When MgAu₄Zn₂Al(101̄0) (space group R3̄m) (6.5 Å thick film) is calculated with r2SCAN, the computed energy gap is 0.00 eV.

We ran HSE06 on SnZn₂HgS₄ (space group P4̄2m) and found that its maximum zone-centre phonon frequency ω_max of the modelled cell is 287.1 cm-1.

When Mg2Ti3In (space group Amm2) is calculated with PBEsol, the average DOS within approximately ±0.4 eV of the Fermi level is 1.044 states/eV per atom and the ΔE_mix vs. Amm2 Ti₅In and Amm2 Mg₅In is 144.1 meV atom⁻¹.

When Bi₂InSbSTe₅ (space group Pm) is calculated with HSE12s, the computed energy gap is 0.56 eV.

We ran r2SCAN on S substituting for N (site 5 of 6) in HfZr4NbN6 (space group P3m1) (1 in 18) and found that its energy of substitution is 1.75 eV.

When La(Sc) in orthorhombic perovskite YScO₃ (25% La-doped) is calculated with TASK, the computed width of the largest electronic gap close to EF is 5.264 eV and the computed electronic gap between occupied and empty levels is 5.264 eV. Experiment gives YScO3 (phase not stated) a band gap of 5.8 eV (film, co-sputtered on Ge).

When LuWO₄ (space group P2/c) is calculated with HSE03, the computed energy gap is 0.00 eV.

We ran PBEsol on CaHfNi₂(110) (space group P4/mmm) (4.5 Å thick film) and found that its surface energy per unit area is 1.20 J/m^2.